At the DFT (r2SCAN) level, an O atom (neighbours Ga at 1.91 Å (which has 4 O), Zn at 1.98 Å (4 O), Zn at 2.06 Å (4 O), In at 2.27 Å (5 O); 2.33 Å from the defect) at an O vacancy (charge +2; the missing O was bonded to 1 Ga and 2 Zn; nearest metals Zn at 2.2 Å, Ga at 2.3 Å, Zn at 2.5 Å, Zn at 3.1 Å and Ga at 3.7 Å) in amorphous InGaZnO4 of low density (5.53 g/cm³) (remark: such values missed their lab check; a learned potential made the glass; the sign means little, as η is near 1) shows a C_Q(¹⁷O) of 1.73 MHz and an EFG asymmetry parameter η of 0.92.